Task: estimate the rev-vdW-DF2//r2SCAN+rVV10 result for the etch step (*N)3SiF + HCl(g) → (*N)2SiClF + *NH (HCl breaking the Si-N back bond) on amorphous Si3N4 with 4.3 F and 4.3 NH per nm² (at the Si that starts bonded to F at 1.58, N at 1.73, N at 1.77 and N at 1.80 Å, whose 1.77 Å bond breaks, 1.16 nm² cell) (remark: not checked against measurements; one patch of a glass that a learned potential made; one site of one small amorphous model; the surface is metastable, as it has a lower form).
Answer: E_ads of the reactant (negative if bound) -0.39 eV and reaction energy ΔE at the best site identified (product minus isolated reactants) -1.29 eV

Q: What does rev-vdW-DF2 give for In in place of one Ru atom 2.3 Å below the stepped Ru(10-15) surface?
A: The vertical position of In above the clean surface's outermost atoms is -2.30 Å, the In offset from the lattice site is 0.05 Å, the minimum In–Ru interatomic distance is 2.68 Å, the net Bader charge of In is 0.57 e and the maximum host-atom displacement Δr_max is 0.17 Å.

Task: estimate the transition-state theory on rev-vdW-DF2//r2SCAN+rVV10 result for the reaction GeH4(g) → GeH3* + H* (dissociative adsorption; GeH3 goes to the Ge atom and H to the Si atom) at neighbouring atoms of two dimers in one row (bare Si and bare Ge) on unpassivated, adsorbate-free Si(001) surface, 2×1 (2.36 nm² cell) (remark: r2SCAN+rVV10 missed its lab check on barriers; a state with two lone dangling bonds may have a lower, spin-polarized form).
Answer: lg(k/s⁻¹), adsorbed state → TS, at 800 °C 10.2 and lg(k/s⁻¹), adsorbed state → TS, at 1000 °C 10.6

Q: What does r2SCAN give for an O atom (bonded to 1 In, 1 Ga and 1 Zn; 2.68 Å from the defect) at an O vacancy holding two H (charge 0; as two H on metals; the missing O was bonded to 2 Ga and 2 Zn; nearest metals Ga at 1.8 Å, Zn at 2.1 Å, Ga at 2.7 Å, Zn at 2.7 Å and Zn at 3.6 Å) in low-density amorphous InGaZnO₄ (5.24 g/cm³) (remark: such values missed their lab check; a learned potential made the glass; includes a lasting rearrangement of the glass)?
A: The ¹⁷O quadrupolar coupling constant C_Q is 5.39 MHz and the asymmetry η_Q of the quadrupole coupling tensor is 0.55.

Q: What does PBEsol give for the band of the Si-H stretch of SiH bonded to three Si (one mode per cell) at the reacting site before the step Si-H* + HfCl4 → Si-HfCl3* + HCl on Si(110) slab with a single H atom adsorbed on every top-layer atom (1.3 nm² cell)?
A: The band position (harmonic approximation) is 2085 1/cm.

Q: What does LAK on r2SCAN geometries give for a Ga atom (bonded to 4 O; 2.47 Å from the defect) at interstitial H (charge -1; as a hydroxyl; nearest metals Zn at 2.3 Å, Zn at 2.4 Å, Ga at 2.5 Å, In at 2.7 Å and In at 3.0 Å) in a-InGaZnO (In:Ga:Zn = 1:2:1) (remark: such values missed their lab check; a learned potential made the glass; metals trap two of the electrons, and in HSE06 such forms are almost never as stable as charge +1)?
A: The NQCC C_Q for Ga-71 is -13.9 MHz.

Q: What does HSE06 give for a-Al₂O₃/a-InGaZnO₄ interface with a nearby oxygen vacancy (0.7 Å into the amorphous InGaZnO4 from interface 2, total charge +2, reaction: H in the O vacancy + H on a nearby anion → the vacancy + H2) (remark: one path at one site in one model; may include a change elsewhere in the stack; not checked against measurements)?
A: The activation energy of the forward reaction is 1.19 eV, the reverse reaction barrier is 0.28 eV and the E_FS − E_IS is 0.91 eV.

Task: estimate the r2SCAN result for an ordered substitutional alloy with Y occupying 1/6 of the Al sites in AlN (aluminum nitride) (space group P6₃mc) (wurtzite structure, neutral Al5YN6 cell of symmetry P31m, in shear on (10-10) along [-12-10], other stresses relaxed) (remark: not checked against measurements; earlier instabilities weren't tested).
Answer: τ_ideal (true shear stress, first peak) 15.9 GPa, critical engineering shear strain at the stress peak 28 % and Δτ_ideal/τ_ideal(pure host) -20.4 %